DFT results

At the HSE06 level, InGa<sub>3</sub>P<sub>2</sub>Sb<sub>2</sub> (space group P3m1, No. 156) (remark: without LO-TO splitting) shows a top zone-centre optical mode of 355 cm^-1. According to r2SCAN, In<sub>3</sub>Se<sub>2</sub>S<sub>2</sub> (space group C2/m, No. 12) (-3% biaxial strain in the (001) plane) (remark: without LO-TO splitting) has a top zone-centre optical mode of 249 cm^-1. According to r2SCAN+SOC, MgZr<sub>3</sub>Pt<sub>2</sub>AuAl<sub>2</sub> (space group Amm2, No. 38) (remark: doubtful: it includes the strain energy of another functional's geometry) has an enthalpy of formation of -0.9 eV per atom. According to LDA, Li3Lu2ScPt3Ge3 (space group Imm2) has a calculated energy band gap of 0.4 eV.